DFT results

Task: estimate the HSE result for BeHg2PbS4 (P-42m).
Answer: E_onset (α = 10 μm⁻¹) 2.342 eV, reflectivity R(λ = 589 nm) 27.39 %, refractive index at a wavelength of 589 nm 3.194, absorption index k at 589 nm 0.073, refractive index at a wavelength of 193 nm 1.838 and absorption index k at 193 nm 1.764

Task: estimate the OFR2 result for wurtz-stannite Ag₂CdGeS₄.
Answer: E_onset (α = 10 μm⁻¹) 2.459 eV, reflectivity R(λ = 589 nm) 24.08 %, refractive index at a wavelength of 589 nm 2.894, absorption index k at 589 nm 0.288, refractive index at a wavelength of 193 nm 2.223 and absorption index k at 193 nm 1.576

Task: estimate the r²SCAN result for monoclinic indium sulphide (In₂S₃) (#9).
Answer: E_onset (α = 10 μm⁻¹) 3.201 eV, reflectivity R(λ = 589 nm) 20.52 %, refractive index at a wavelength of 589 nm 2.656, absorption index k at 589 nm 0.020, refractive index at a wavelength of 193 nm 2.197 and absorption index k at 193 nm 1.784
Experimentally, In2S3 (γ, P-3m1) has a refractive index of 2.84 (300 K, Sb-doped).

Q: What does EV93 give for Ti_{Mg} (site 2 of 2) in β-magnesium molybdate (#12) (on 1 of 4 sublattice sites)?
A: The E_onset (α = 10 μm⁻¹) is 0.625 eV, the reflectivity R(λ = 589 nm) is 10.94 %, the refractive index at a wavelength of 589 nm is 1.985, the absorption index k at 589 nm is 0.075, the refractive index at a wavelength of 193 nm is 1.939 and the absorption index k at 193 nm is 0.811.

Task: estimate the r2SCAN+D3(BJ) result for rhombohedral Sb1 Se3 Sn1 (#148).
Answer: E_onset (α = 10 μm⁻¹) 1.368 eV, reflectivity R(λ = 589 nm) 39.71 %, refractive index at a wavelength of 589 nm 3.973, absorption index k at 589 nm 1.276, refractive index at a wavelength of 193 nm 1.509 and absorption index k at 193 nm 1.938

Task: estimate the RS-DDH result for SnPbTi2O6 (I4mm).
Answer: E_onset (α = 10 μm⁻¹) 3.770 eV, reflectivity R(λ = 589 nm) 17.33 %, refractive index at a wavelength of 589 nm 2.426, absorption index k at 589 nm 0.000, refractive index at a wavelength of 193 nm 2.950 and absorption index k at 193 nm 1.211

Task: estimate the r²SCAN result for monoclinic Ag2 Co2 O6 Te1 (#12).
Answer: E_onset (α = 10 μm⁻¹) 3.523 eV, reflectivity R(λ = 589 nm) 14.83 %, refractive index at a wavelength of 589 nm 2.234, absorption index k at 589 nm 0.183, refractive index at a wavelength of 193 nm 1.807 and absorption index k at 193 nm 1.209

Task: estimate the r²SCAN result for YGe2TaO8 (I-4m2).
Answer: E_onset (α = 10 μm⁻¹) 4.589 eV, reflectivity R(λ = 589 nm) 12.37 %, refractive index at a wavelength of 589 nm 2.085, absorption index k at 589 nm 0.000, refractive index at a wavelength of 193 nm 2.267 and absorption index k at 193 nm 0.867

Q: What does r²SCAN give for monoclinic F6 Ni2 Sr1 (#12)?
A: The E_onset (α = 10 μm⁻¹) is 6.354 eV, the reflectivity R(λ = 589 nm) is 4.185 %, the refractive index at a wavelength of 589 nm is 1.514, the absorption index k at 589 nm is 0.000, the refractive index at a wavelength of 193 nm is 1.911 and the absorption index k at 193 nm is 0.199.

Task: estimate the r²SCAN result for CsCuTiSe3 (P21/m).
Answer: E_onset (α = 10 μm⁻¹) 1.293 eV, reflectivity R(λ = 589 nm) 31.57 %, refractive index at a wavelength of 589 nm 2.889, absorption index k at 589 nm 1.328, refractive index at a wavelength of 193 nm 1.878 and absorption index k at 193 nm 1.384

Q: What does HSE give for rhombohedral Nb2 O8 Sr3 (#166)?
A: The E_onset (α = 10 μm⁻¹) is 6.827 eV, the reflectivity R(λ = 589 nm) is 9.060 %, the refractive index at a wavelength of 589 nm is 1.861, the absorption index k at 589 nm is 0.000, the refractive index at a wavelength of 193 nm is 2.412 and the absorption index k at 193 nm is 0.033.

Q: What does r²SCAN give for LiAg2PSe4 (I-42m)?
A: The E_onset (α = 10 μm⁻¹) is 2.041 eV, the reflectivity R(λ = 589 nm) is 28.00 %, the refractive index at a wavelength of 589 nm is 3.137, the absorption index k at 589 nm is 0.558, the refractive index at a wavelength of 193 nm is 1.959 and the absorption index k at 193 nm is 1.080.

Q: What does GW (G0W0 from PBE) give for Ag2B2SSe3 (P1)?
A: The E_onset (α = 10 μm⁻¹) is 3.263 eV, the reflectivity R(λ = 589 nm) is 24.75 %, the refractive index at a wavelength of 589 nm is 2.981, the absorption index k at 589 nm is 0.000, the refractive index at a wavelength of 193 nm is 2.163 and the absorption index k at 193 nm is 1.947.

Q: What does HSE give for monoclinic Cu2 Ga2 S5 Zn1 (#8)?
A: The E_onset (α = 10 μm⁻¹) is 3.312 eV, the reflectivity R(λ = 589 nm) is 21.55 %, the refractive index at a wavelength of 589 nm is 2.731, the absorption index k at 589 nm is 0.071, the refractive index at a wavelength of 193 nm is 2.866 and the absorption index k at 193 nm is 1.463.

Q: What does r2SCAN+D3(BJ) give for monoclinic S1 Sn1 Te1 (#14)?
A: The E_onset (α = 10 μm⁻¹) is 1.923 eV, the reflectivity R(λ = 589 nm) is 31.36 %, the refractive index at a wavelength of 589 nm is 3.388, the refractive index at a wavelength of 193 nm is 1.653 and the absorption index k at 193 nm is 1.875.

Task: estimate the r2SCAN+rVV10 result for In4Sn3O12 (P1).
Answer: E_onset (α = 10 μm⁻¹) 3.563 eV, reflectivity R(λ = 589 nm) 14.04 %, refractive index at a wavelength of 589 nm 2.197, absorption index k at 589 nm 0.060, refractive index at a wavelength of 193 nm 2.166 and absorption index k at 193 nm 0.590

Q: What does HSE give for monoclinic O2 Sb2 Se3 Sr2 (#12)?
A: The E_onset (α = 10 μm⁻¹) is 1.853 eV, the reflectivity R(λ = 589 nm) is 39.66 %, the refractive index at a wavelength of 589 nm is 4.191, the absorption index k at 589 nm is 0.914, the refractive index at a wavelength of 193 nm is 1.815 and the absorption index k at 193 nm is 1.304.

Q: What does evGW@r2SCAN give for monoclinic ordered ZnS₀.₂₅Te₀.₁₂₅Se₀.₆₂₅ (#6)?
A: The E_onset (α = 10 μm⁻¹) is 4.087 eV, the reflectivity R(λ = 589 nm) is 19.17 %, the refractive index at a wavelength of 589 nm is 2.558, the absorption index k at 589 nm is 0.000, the refractive index at a wavelength of 193 nm is 3.210 and the absorption index k at 193 nm is 1.350.

Task: estimate the SOGGA11 result for Si substituting for Be in BeO (P42/mnm) (1 in 16).
Answer: E_onset (α = 10 μm⁻¹) 3.583 eV, reflectivity R(λ = 589 nm) 8.950 %, refractive index at a wavelength of 589 nm 1.854, absorption index k at 589 nm 0.000, refractive index at a wavelength of 193 nm 1.921 and absorption index k at 193 nm 0.061

Task: estimate the HSE result for monoclinic Ag1 Al1 B1 Na1 S4 (#5).
Answer: E_onset (α = 10 μm⁻¹) 4.252 eV, reflectivity R(λ = 589 nm) 16.97 %, refractive index at a wavelength of 589 nm 2.401, absorption index k at 589 nm 0.000, refractive index at a wavelength of 193 nm 2.936 and absorption index k at 193 nm 1.592

Q: What does HSE give for monoclinic O8 S1 Se1 Te2 (#8)?
A: The E_onset (α = 10 μm⁻¹) is 4.415 eV, the reflectivity R(λ = 589 nm) is 12.40 %, the refractive index at a wavelength of 589 nm is 2.087, the absorption index k at 589 nm is 0.000, the refractive index at a wavelength of 193 nm is 2.159 and the absorption index k at 193 nm is 1.125.

Task: estimate the HSE result for pyrochlore scandium digermanate.
Answer: E_onset (α = 10 μm⁻¹) 6.332 eV, reflectivity R(λ = 589 nm) 11.10 %, refractive index at a wavelength of 589 nm 1.999, absorption index k at 589 nm 0.000, refractive index at a wavelength of 193 nm 2.672 and absorption index k at 193 nm 0.175
Experimentally, Sc2Ge2O7 (C2/m) has a refractive index of 1.847.

Q: What does HSE give for orthorhombic Cs2 Li1 Sb1 (#63)?
A: The E_onset (α = 10 μm⁻¹) is 2.171 eV, the reflectivity R(λ = 589 nm) is 29.75 %, the refractive index at a wavelength of 589 nm is 3.361, the absorption index k at 589 nm is 0.343, the refractive index at a wavelength of 193 nm is 1.068 and the absorption index k at 193 nm is 0.967.

Task: estimate the r2SCAN+rVV10 result for orthorhombic Bi1 Br1 I1 La1 O2 (#44).
Answer: E_onset (α = 10 μm⁻¹) 3.593 eV, reflectivity R(λ = 589 nm) 18.22 %, refractive index at a wavelength of 589 nm 2.490, absorption index k at 589 nm 0.000, refractive index at a wavelength of 193 nm 1.767 and absorption index k at 193 nm 1.648

Q: What does GGA-PBEsol give for SnSeO5 (C2/c)?
A: The E_onset (α = 10 μm⁻¹) is 3.323 eV, the reflectivity R(λ = 589 nm) is 13.62 %, the refractive index at a wavelength of 589 nm is 2.169, the absorption index k at 589 nm is 0.009, the refractive index at a wavelength of 193 nm is 1.911 and the absorption index k at 193 nm is 0.604.

Task: estimate the TASK result for monoclinic H3 Hg1 P1 (#11).
Answer: E_onset (α = 10 μm⁻¹) 3.551 eV, reflectivity R(λ = 589 nm) 12.38 %, refractive index at a wavelength of 589 nm 2.086, absorption index k at 589 nm 0.000, refractive index at a wavelength of 193 nm 1.370 and absorption index k at 193 nm 1.202

Q: What does mBJ give for HgZn4SSe4 (F222)?
A: The E_onset (α = 10 μm⁻¹) is 2.731 eV, the reflectivity R(λ = 589 nm) is 22.34 %, the refractive index at a wavelength of 589 nm is 2.780, the absorption index k at 589 nm is 0.173, the refractive index at a wavelength of 193 nm is 2.702 and the absorption index k at 193 nm is 1.869.

Task: estimate the GGA-PBEsol result for rhombohedral Al1 As5 Ga3 In2 P1 (#146).
Answer: E_onset (α = 10 μm⁻¹) 1.808 eV, reflectivity R(λ = 589 nm) 39.19 %, refractive index at a wavelength of 589 nm 4.258, absorption index k at 589 nm 0.601, refractive index at a wavelength of 193 nm 1.039 and absorption index k at 193 nm 2.491

Q: What does r²SCAN give for tetragonal Ag2 Cl4 Cu1 Li1 (#121)?
A: The E_onset (α = 10 μm⁻¹) is 4.582 eV, the reflectivity R(λ = 589 nm) is 10.49 %, the refractive index at a wavelength of 589 nm is 1.952, the absorption index k at 589 nm is 0.095, the refractive index at a wavelength of 193 nm is 2.241 and the absorption index k at 193 nm is 0.497.

Q: What does r²SCAN give for Sr2Sn3O8 (C2/m)?
A: The E_onset (α = 10 μm⁻¹) is 4.511 eV, the reflectivity R(λ = 589 nm) is 9.623 %, the refractive index at a wavelength of 589 nm is 1.899, the absorption index k at 589 nm is 0.000, the refractive index at a wavelength of 193 nm is 2.109 and the absorption index k at 193 nm is 0.381.

Q: What does HSE give for tetragonal B2 C1 Se1 (#122)?
A: The E_onset (α = 10 μm⁻¹) is 4.911 eV, the reflectivity R(λ = 589 nm) is 22.47 %, the refractive index at a wavelength of 589 nm is 2.803, the absorption index k at 589 nm is 0.001, the refractive index at a wavelength of 193 nm is 4.569 and the absorption index k at 193 nm is 1.497.

Q: What does r²SCAN give for Sn_{Si} in chalcopyrite zinc silicon diarsenide (on 1 of 8 sublattice sites)?
A: The E_onset (α = 10 μm⁻¹) is 2.235 eV, the reflectivity R(λ = 589 nm) is 38.43 %, the refractive index at a wavelength of 589 nm is 4.246, the absorption index k at 589 nm is 0.259, the refractive index at a wavelength of 193 nm is 1.465 and the absorption index k at 193 nm is 2.579.